First-principles data

## B2 PdAl (#221), Zr replacing Pd, 1 in 16
MS-PBEl results
density of electronic states g(E) within roughly 0.4 eV on either side of the Fermi level: 0.418 states/eV per atom

## TiV2 (#227), Ta replacing Ti, 1 in 8
MVS results
density of electronic states g(E) within roughly 0.4 eV on either side of the Fermi level: 2.168 states/eV per atom

## ZrTaC2 (P4/nmm), (001) surface, 9.1 Å film
r²SCAN results
calculated bandgap: 0.0 eV

## CsGeBrI2 (P1), neutral Br interstitial, 30-atom cell, from the pure elements
HSE results
remark: doubtful: it includes the strain energy of another functional's geometry
defect formation enthalpy ΔHf: 0.7 eV

## Li6NCl3 (#164)
LDA results
calculated minimum direct band gap: 2.087 eV

## MgCdZn2Se4 (P3m1), neutral Zn interstitial, 32-atom cell
HSE results
calculated maximum bandgap in the neighbourhood of the Fermi energy: 0.733 eV
calculated energy gap between occupied and unoccupied states: 0.733 eV

## MgPbSe2 (#12), Br replacing Se (next to 3 Mg and 3 Pb), 1 in 16
AM05 results
remark: doubtful: it includes the strain energy of another functional's geometry
substitution energy E_sub: 0.5 eV

## Hf2Zr2SnS10 (#12)
HSE06+D3(BJ) results
calculated bandgap: 1.4 eV

## YIr4Ga6(001) slab (#121), 4.6 Å film
r²SCAN results
density of electronic states g(E) within roughly 0.2 eV on either side of the Fermi level: 0.631 states/eV per atom

## Ti3Ru(010) slab (#63), 13.3 Å film
HSE results
calculated bandgap: 0.0 eV

## Cr3Ir (#223), Ag replacing Ir, 1 in 8
GGA-PBEsol results
substitution energy E_sub: 2.6 eV

## TiPtGe2(010) slab (#26), 19.3 Å film
GGA-PBEsol results
specific surface energy: 1.5 J/m²

## InGa2P3 (#115)
r²SCAN results
lattice parameter a: 3.953 Å
lattice constant c: 16.89 Å

## Sc2Ru3Al(010) slab (#65), 19.7 Å film
vdW-DF3-opt2 results
electron work function: 4.4 eV

## AgTlRhF6 (#149)
GGA-PBEsol results
density of electronic states g(E) within roughly 0.4 eV on either side of the Fermi level: 0.673 states/eV per atom
spin polarisation in the vicinity of the Fermi level: -34.77 %
largest atomic spin magnetic moment: 0.452 μB

## Sr2AsI, (11-20) surface slab, about 9 Å thick (on the ordered crystal's own axes), with P for the outermost As
HSE results
calculated minimum direct band gap: 1.830 eV

## dizirconium carbide (#164), neutral Zr self-interstitial, 27-atom cell, C-rich
r²SCAN results
defect formation enthalpy ΔHf: 6.2 eV

## Fe2NiGa (#216), neutral Ga on the Ni site, 32-atom cell
GGA-PBEsol results
density of electronic states g(E) within roughly 0.4 eV on either side of the Fermi level: 0.683 states/eV per atom
spin polarisation in the vicinity of the Fermi level: -25.75 %
total spin moment ms of the cell: 37.36 μB
largest atomic spin magnetic moment: 2.624 μB

## Co3Sn2 (C2/m)
r²SCAN results
remark: doubtful
density of electronic states g(E) within roughly 0.4 eV on either side of the Fermi level: 0.562 states/eV per atom
spin polarisation in the vicinity of the Fermi level: -35.89 %

## Sc6CoNiIn4 (I4/mmm)
optB88-vdW results
density of electronic states g(E) within roughly 0.4 eV on either side of the Fermi level: 0.725 states/eV per atom

## Al2PAs (#123)
r²SCAN results
average volume per atom: 17 A^3/atom

## VPd2Au(11-20) slab (#160), 6.9 Å film
HSE results
density of electronic states g(E) within roughly 0.2 eV on either side of the Fermi level: 0.407 states/eV per atom

## MgCd5Te6 (#3), In replacing Cd (site 3 of 3), 1 in 10
HSE results
remark: doubtful
total spin moment ms of the cell: 0.000 μB
largest atomic spin magnetic moment: 0.000 μB

## BaBF5 (#31)
GGA-PBEsol results
average volume per atom: 13 A^3/atom

## BiIn3Sb2Te9 (#1)
rVV10 results
density of electronic states g(E) within roughly 0.4 eV on either side of the Fermi level: 0.311 states/eV per atom

## MoCrC (P3m1), (11-20) surface, 5.9 Å film
r²SCAN results
remark: doubtful
specific surface energy: 2.8 J/m²

## Ga4As3Bi (C2), In substituting for Ga (next to 2 As and 2 Bi), 1 in 24
r²SCAN results
calculated energy gap between occupied and unoccupied states: 0.000 eV

## Y3Ir2Pd (#65)
WC results
density of electronic states g(E) within roughly 0.4 eV on either side of the Fermi level: 0.449 states/eV per atom

## MgLa4Zn (#123), Sn replacing Mg, 1 in 4
MS0 results
density of electronic states g(E) within roughly 0.4 eV on either side of the Fermi level: 1.187 states/eV per atom

## Pt4GeSi (#123), neutral Si vacancy, 24-atom cell
r2SCAN+SOC results
density of electronic states g(E) within roughly 0.4 eV on either side of the Fermi level: 0.327 states/eV per atom

## Ca2MgAu3Al4 (#115), neutral Mg on the Al site (site 2 of 3), 30-atom cell
HSE results
density of electronic states g(E) within roughly 0.4 eV on either side of the Fermi level: 0.417 states/eV per atom

## Cu3AgZn2Ge2Se8 (C2)
r²SCAN results
E_f: -0.4 eV atom⁻¹